Simulation summary

a free-standing (111) film of 5 cation layers cut from monoclinic (P21/c) HfO2, at -1.5% biaxial strain, bare; r²SCAN+rVV10 (remark: this method missed its lab check); cation interlayer relaxation Δd_1,2 vs. bulk (counted from the surface inward, top and bottom averaged) 0.1 %; cation interlayer relaxation Δd_2,3 vs. bulk (counted from the surface inward, top and bottom averaged) 0.4 %